Computed values

formula  case  theory  remark  result
clean monoclinic HfO2(001)  ordered monolayer of the carboxylic acid C7HF5O2 (R-COOH → RCOO* + H*, R = pentafluorophenyl, H* on a surface anion)  BEEF-vdW on rev-vdW-DF2 geometries  not checked against measurements; the surface may rebuild to a lower form; a small difference, which magnifies errors; at one density or more, includes a rearrangement of the surface  differential reaction energy per molecule from 2.53 to 3.79 molecules/nm² (negative = favorable) -1.5 eV
pristine anatase TiO2(101)  ordered monolayer of the phosphonic acid C11H23O3P (R-PO(OH)2 → RPO3H* + H*, R = undec-10-enyl, H* on a surface anion)  rev-vdW-DF2  not checked against measurements; a small difference, which magnifies errors; at one density or more, protons moved, so the layer isn't quite the equation's product  differential reaction energy per molecule from 3.45 to 5.17 molecules/nm² (negative = favorable) -2.1 eV
adsorbate-free Cu(100) surface  ordered monolayer of C6H6O (R-OH → RO* + ½ H2, R = phenyl)  rev-vdW-DF2  not checked against measurements; a small difference, which magnifies errors  differential reaction energy per molecule from 3.94 to 4.51 molecules/nm² (negative = favorable) -0.3 eV; differential reaction energy per molecule from 4.51 to 5.26 molecules/nm² (negative = favorable) -0.3 eV
pristine (10-10) face of AlN  ordered monolayer of the phosphonic acid C12H11O3P (R-PO(OH)2 → RPO3H* + H*, R = biphenyl-4-yl, H* on a surface anion)  BEEF-vdW on rev-vdW-DF2 geometries  not checked against measurements; a small difference, which magnifies errors; at one density or more, protons moved, so the layer isn't quite the equation's product; at one density or more, the molecules pull a cation off the surface, and may etch it  differential reaction energy per molecule from 3.24 to 4.32 molecules/nm² (negative = favorable) -2.2 eV
adsorbate-free Rh(111) surface  ordered monolayer of the amine C6H7N (R-NH2 → RNH2*, R = phenyl)  optB88-vdW on rev-vdW-DF2 geometries  not checked against measurements; a small difference, which magnifies errors; at one density or more, not every molecule is bonded to the surface  differential reaction energy per molecule from 4.02 to 4.60 molecules/nm² (negative = favorable) -1.0 eV
uncoated rutile-phase SnO2(110)  ordered monolayer of the phosphonic acid C7H9O3P (R-PO(OH)2 → RPO3H* + H*, R = benzyl, H* on a surface anion)  r²SCAN+rVV10 on rev-vdW-DF2 geometries  not checked against measurements; sensitive to the slab's thickness; a small difference, which magnifies errors; at one density or more, a proton has passed between the heads, so the equation gives their average form; at one density or more, protons moved, so the layer isn't quite the equation's product  differential reaction energy per molecule from 2.33 to 3.11 molecules/nm² (negative = favorable) -2.3 eV
pristine (010) surface of β-Ga2O3  ordered monolayer of the alcohol C12H26O (R-OH → RO* + H*, R = dodecyl, H* on a surface anion)  rev-vdW-DF2  not checked against measurements; the uncoated surface has a lower, rebuilt form; a small difference, which magnifies errors; at one density or more, includes a rearrangement of the surface  differential reaction energy per molecule from 1.46 to 2.91 molecules/nm² (negative = favorable) -2.4 eV
adsorbate-free Al(111) surface  ordered monolayer of the amine C8H19N (R-NH2 → RNH2*, R = octyl)  optB88-vdW on rev-vdW-DF2 geometries  not checked against measurements; a thicker slab binds a little more weakly; a small difference, which magnifies errors  differential reaction energy per molecule from 3.63 to 4.15 molecules/nm² (negative = favorable) -1.1 eV; differential reaction energy per molecule from 4.15 to 4.84 molecules/nm² (negative = favorable) -1.2 eV
pristine (100) face of TiN  ordered monolayer of the alkyne C8H6 (R-C≡CH → RCC* + ½ H2, R = phenyl)  rev-vdW-DF2  not checked against measurements; a small difference, which magnifies errors  differential reaction energy per molecule from 3.20 to 3.74 molecules/nm² (negative = favorable) -0.5 eV; differential reaction energy per molecule from 3.74 to 4.48 molecules/nm² (negative = favorable) -0.7 eV
clean monoclinic ZrO2(-111)  ordered monolayer of the thiol C11H22S (R-SH → RS* + H*, R = undec-10-enyl, H* on a surface anion)  optB88-vdW on rev-vdW-DF2 geometries  not checked against measurements; a small difference, which magnifies errors; at one density or more, protons moved, so the layer isn't quite the equation's product  differential reaction energy per molecule from 2.25 to 4.51 molecules/nm² (negative = favorable) -1.9 eV
bare CoSi2(111), ending in a Si-Co-Si trilayer  ordered monolayer of the amine C18H39N (R-NH2 → RNH2*, R = octadecyl)  BEEF-vdW on rev-vdW-DF2 geometries  not checked against measurements; a small difference, which magnifies errors; at one density or more, not every molecule is bonded to the surface  differential reaction energy per molecule from 3.28 to 4.10 molecules/nm² (negative = favorable) -0.9 eV; differential reaction energy per molecule from 4.10 to 5.47 molecules/nm² (negative = favorable) 5.5 eV
bare Pt(111)  ordered monolayer of the phosphonic acid C12H11O3P (R-PO(OH)2 → RPO3H* + ½ H2, R = biphenyl-4-yl)  BEEF-vdW on rev-vdW-DF2 geometries  not checked against measurements; a small difference, which magnifies errors  differential reaction energy per molecule from 3.75 to 4.28 molecules/nm² (negative = favorable) 0.9 eV
pristine (10-10) face of GaN  ordered monolayer of the alcohol C10H5F17O (R-OH → RO* + H*, R = 1H,1H,2H,2H-perfluorodecyl, H* on a surface anion)  r²SCAN+rVV10 on rev-vdW-DF2 geometries  not checked against measurements; a small difference, which magnifies errors  differential reaction energy per molecule from 2.03 to 2.43 molecules/nm² (negative = favorable) -2.8 eV; differential reaction energy per molecule from 2.43 to 3.04 molecules/nm² (negative = favorable) -3.4 eV
bare Ag(111)  ordered monolayer of the alkyne C14H26 (R-C≡CH → RCC* + ½ H2, R = dodecyl)  optB88-vdW on rev-vdW-DF2 geometries  not checked against measurements; a small difference, which magnifies errors  differential reaction energy per molecule from 3.97 to 4.63 molecules/nm² (negative = favorable) -1.8 eV; differential reaction energy per molecule from 4.63 to 5.56 molecules/nm² (negative = favorable) -1.3 eV